{"formula": "rhombohedral In5AlAs6", "sg": "R3", "case": "neutral As vacancy (site 3 of 4), 48-atom supercell, referenced to the pure elements", "xc": "SevenNet-l3i5 (machine-learned potential)", "defect formation enthalpy ΔHf [eV]": 1.64}
{"formula": "cubic Zr4Rh4Sb3As", "sg": "P-43m", "xc": "GAM", "V/N [Å3/atom]": 20.6}
{"formula": "monoclinic Cs2IrF2Br4", "sg": "C2/m", "case": "Bi at the Ir position, 1 out of 4", "xc": "vdW-DF-C09", "total spin magnetic moment of the cell [Bohr magnetons]": 4, "maximum spin magnetic moment on a single atom [Bohr magnetons]": 0.760}
{"formula": "cubic Ba2YPdO6", "sg": "Fm-3m", "xc": "PBEsol+DMFT", "largest long-lived d-shell local moment in the paramagnetic state [Bohr magnetons]": 0.351, "highest instantaneous on-site magnetic moment of the d electrons [Bohr magnetons]": 1.272}
{"formula": "orthorhombic Rh3CuZn2", "sg": "Cmmm", "xc": "HSE06 hybrid DFT", "remark": "doubtful: it includes the strain energy of another functional's geometry", "formation energy per atom [eV/atom]": -0.28}
{"formula": "L12 MnNi3", "sg": "Pm-3m", "case": "Sn at the Ni position, 1 out of 24", "xc": "r2SCAN meta-GGA", "electronic density of states near the Fermi level (within about 0.4 eV) [states/eV per atom]": 0.589, "spin polarization P close to the Fermi level [%]": -30.98, "maximum spin magnetic moment on a single atom [Bohr magnetons]": 3.652}
{"formula": "CaMn2I6", "sg": "P-31m", "case": "S substituting for I, 1 in 18", "xc": "r2SCAN meta-GGA", "remark": "doubtful: it includes the strain energy of another functional's geometry", "substitutional energy [eV]": 1.25}
{"formula": "Sc5Fe", "sg": "C2/m", "case": "(100) surface, 15.3 Å film", "xc": "HSE06 hybrid DFT", "electronic density of states near the Fermi level (within about 0.2 eV) [states/eV per atom]": 0.727}
{"formula": "tetragonal W2GaSi3", "sg": "P4mm", "case": "neutral W vacancy (next to 4 Ga and 6 Si), 24-atom supercell, referenced to the pure elements", "xc": "r2SCAN meta-GGA", "defect formation enthalpy ΔHf [eV]": 3.05}
{"formula": "Y3Si", "case": "film, in (010) orientation,, approx. thickness 14 Å, La instead of the outermost Y", "xc": "r2SCAN meta-GGA", "vacuum work function [eV]": 2.54}
{"formula": "rhombohedral ScHf4N5", "sg": "R-3m", "case": "neutral N vacancy (site 2 of 3), 30-atom simulation cell", "xc": "r2SCAN+D3(BJ)-ATM+SOC", "electronic density of states near the Fermi level (within about 0.4 eV) [states/eV per atom]": 0.275}
{"formula": "GaAlAsSb", "sg": "P-4m2", "case": "neutral Al vacancy (next to 4 Sb), 32-atom cell", "xc": "BEEF-vdW", "calculated max. energy gap near EF [eV]": 0.201, "calculated occupied-unoccupied gap [eV]": 0.000}